Calculated properties

| formula | symmetry | system | method | result |
|---|---|---|---|---|
| ZrTe2S | P21/m | (001) surface | r2SCAN+D4 | surface energy γ 0.14 J/m² |
| Hf(CN2)2 | Pbcn | - | r2SCAN+rVV10 | mean atomic volume 15.1 Å³/atom |
| NdSe2 | P21/c | - | r2SCAN+rVV10 | static dielectric constant κ 32.1 |
| NaCaBr5 | #62 | - | HSEsol | magnetic moment per atom 0.00 Bohr magnetons per atom |
| SrAg2Si2 | #139 | - | DFT-r2SCAN | shear modulus μ 47 GPa; Young modulus 116 GPa |
| AuBe2 | #194 | - | G0W0@r2SCAN | hot-electron lifetime at 2 eV (G0W0) 16.5 fs; G₀W₀ IMFP for 2 eV electrons 8.6 nm; G₀W₀ IMFP for 5 eV electrons 2.9 nm; G0W0 hole lifetime at 2 eV 15.6 fs; inelastic mean free path (IMFP) of 2 eV holes from G₀W₀ 10.7 nm |
| Zn2GeS4 | #121 | - | an optimally tuned hybrid (PBE-based) | tuned SR EXX fraction 29.3 %; spread of the Wannier function used for tuning 2.03 Å² |
| Ca2NiCuH6 | #225 | - | DFT-r2SCAN | formation energy from the elements -0.45 eV per atom |
| Mn8InSn3S16 | #47 | u: 4.0, double counting: fixed, bands: r2scan, kelvin: 600 | r2SCAN+DMFT at 600 K with U = 4 eV and a fixed double counting | relative resistivity variation (assumed scattering rate 1/τ → 0.1/τ) 5 %; S²σ (paramagnetic, DMFT, T = 600 K) 2.0 μW/(cm K²); κ_e(600 K) from paramagnetic DMFT 1.2 W/m-K |
| Hg9Al2Ge4F24 | #147 | - | r2SCAN+rVV10 | mean atomic volume 14.3 Å³/atom |
| LiMg6Ga2AlTe9 | #13 | - | r2SCAN+rVV10 | shear modulus μ 15 GPa; Young modulus 40 GPa |
| Y5Ru2O12 | C2/m | - | r2SCAN, quasi-harmonic to first order | r²SCAN orientation-averaged coefficient of linear thermal expansion at 300 K 6.3 ×10⁻⁶ K⁻¹; mean linear CTE (300–1000 K, r2SCAN) 7.5 ×10⁻⁶ K⁻¹; mode-averaged Grüneisen parameter at 300 K calculated with the r²SCAN functional 1.25; isochoric temperature derivative of pressure at 300 K from r2SCAN 3.08 MPa/K |
| MgIn2SnN4 | #31 | temperature: 300, grain: 20 | r2SCAN+rVV10 | largest principal value of the r2SCAN BTE lattice thermal conductivity tensor at 300 K 48.48 W/m-K; direction-averaged phonon thermal conductivity of the isotopically pure crystal at 300 K from the Boltzmann transport equation with r2SCAN 48.64 W/m-K; relative weight of four-phonon processes in the scattering of heat-conducting phonons at 300 K (r2SCAN Boltzmann transport) 4.4 %; Λ at κ_cum/κ_L = 0.5 (r2SCAN phonon BTE, 300 K) 336.7 nm; a-axis lattice thermal conductivity at 300 K (r2SCAN, phonon BTE) 46.18 W/m-K; r2SCAN lattice thermal conductivity κ_L in the b direction at 300 K from the phonon Boltzmann equation 44.82 W/m-K |
| LiOsPt | #156 | - | DFT-r2SCAN | magnetic moment per atom 0.00 Bohr magnetons per atom |
| MnFeB | C2/m | - | DFT-r2SCAN | formation energy from the elements -0.23 eV per atom |
| fcc Cu | - | - | DFT-r2SCAN | formation energy from the elements 0.00 eV per atom |